A two-dimensional crystal of VReS4 (vanadium rhenium sulfide) (keeping the WReS4 lattice) was studied in PBE, where its mean distance to the nearest neighbour equals 2.371 Å, its height between the outermost atoms equals 3.024 Å and its mean distance from the V site to its 6 nearest neighbours equals 2.367 Å.
Within PBEsol, O8 Si2 Sn1 Ti1 in P-4m2, #115 (keeping the SnSi2GeO8 lattice) is found to have a mean distance to the nearest neighbour of 1.645 Å and a mean distance from the Ti site to its 4 nearest neighbours of 1.779 Å.
Within PBE, rutile-type tungsten dioxide (remark: doubtful) is found to have a mean distance to the nearest neighbour of 1.986 Å and a mean distance from the W site to its 2 nearest neighbours of 1.986 Å.
Within PBEsol, Ni3Sb in P63/mmc (+1.5% biaxial strain in the (0001) plane, other dimensions held) is found to have a mean distance to the nearest neighbour of 2.588 Å, a shortest distance from Ni to its first shell of neighbours of 2.575 Å and a longest distance from Ni to its first shell of neighbours of 2.725 Å.
W5Ge3 in P63/mcm (on the lattice of Ta5Ge3) was studied in PBEsol, where its mean distance to the nearest neighbour equals 2.622 Å and its mean distance from the W site to its first shell of neighbours equals 2.941 Å.
Within PBEsol, ordered Sc0.5In0.5N in C2/m, #12 (strained +0.75% in shear between [001] and [010]) is found to have a mean distance to the nearest neighbour of 2.250 Å, a shortest distance from N to its first shell of neighbours of 2.221 Å and a longest distance from N to its first shell of neighbours of 2.345 Å.
Within PBEsol, SnSi3 in R3m (on the lattice of GeSi3) is found to have a mean distance to the nearest neighbour of 2.340 Å and a mean distance from the Sn site to its 4 nearest neighbours of 2.451 Å.
Within PBEsol, a two-dimensional crystal of niobium dioxide is found to have a mean distance to the nearest neighbour of 2.064 Å, a height between the outermost atoms of 2.340 Å, a lattice constant a of 2.946 Å and a mean distance from the O site to its 3 nearest neighbours of 2.064 Å.
Within PBE, ordered Pd2Ge0.5Si0.5 in P-6m2, #187 (keeping the Ni4GeSi lattice) is found to have a mean distance to the nearest neighbour of 2.362 Å and a mean distance from the Pd site to its first shell of neighbours of 2.563 Å.
C4 Si1 Ta3 in P-43m, #215 (+3% strain along the [001] axis, no transverse cell relaxation) was studied in r2SCAN, where its mean distance to the nearest neighbour equals 2.007 Å, its shortest distance from Ta to its first shell of neighbours equals 2.107 Å and its longest distance from Ta to its first shell of neighbours equals 2.111 Å.
ordered Ge0.5Si0.5O2 in C2, #5 (keeping the SnSiO4 lattice) was studied in PBE, where its mean distance to the nearest neighbour equals 1.689 Å and its mean distance from the Ge site to its 4 nearest neighbours equals 1.770 Å.
Within PBEsol, MnFe2Ir4Ni5 intermetallic in Pmmm, #47 (keeping the MnFe2Co4Ni5 lattice) is found to have a mean distance to the nearest neighbour of 2.430 Å and a mean distance from the Ir site to its 12 nearest neighbours of 2.473 Å.